compound  case  method  remark  energy relative to the free gas (at the transition state for passing through) [eV]  adsorption energy (in its physisorption well on the upper side, negative if bound) [eV]  barrier to pass through the sheet from its physisorption well on the upper side [eV]
one CO2 molecule on free-standing monolayer h-BN with a ten-atom hole (two fused rings) whose 8 rim atoms each carry one H  the relaxed defect's two sides differ, and one is called the upper  r2SCAN+rVV10  r2SCAN+rVV10 missed its lab check on the few such cases measured  0.024  -0.228  0.252